Computed values

DFT (PBEsol) run on Hg4STe3 (space group Cm) finished: volume per atom = 32.2 Å³ per atom
DFT (PBEsol) run on MnPdAl2 (space group P4/mmm) finished: total magnetic moment per atom = 0.50 μB per atom
r2SCAN meta-GGA run on Hf6Fe5Rh (space group C2/m), Zn substituting for Fe (site 2 of 3), 1 in 10 finished: density of states within about 0.4 eV of the Fermi energy = 0.517 states/eV per atom, spin polarization ratio near the Fermi energy = 28.36 %, total magnetic moment per cell = 3.079 μ_B, maximum spin magnetic moment on a single atom = 1.113 μ_B
rMS-RPBEl run on VO, (11-20) film, about 9 Å thick (remark: doubtful) finished: calculated energy band gap = 0.00 eV
mTASK run on rhombohedral BaCN2, aluminum incorporated on the carbon sublattice, 1 out of 12 finished: total magnetic moment per cell = 1.001 μ_B, maximum spin magnetic moment on a single atom = 0.407 μ_B
rVV10 run on ordered InSe0.5S0.5 (space group P63mc, No. 186), tin incorporated on the indium sublattice (site 1 of 4), 1 out of 24 (remark: doubtful) finished: substitution energy E_sub = 0.97 eV
r2SCAN meta-GGA run on Y2NiN2 (space group I4/mmm, No. 139), (0 0 1) surface, 11.9 Å thick layer finished: γ_surf = 1.64 J m⁻²
PET-OMat-S (machine-learned potential) run on Ba2YAg3Bi4 (space group P-4m2, No. 115), neutral antisite yttrium on the barium sublattice, 30-atom cell, chemical potentials of the pure elements finished: energy of formation = 1.59 eV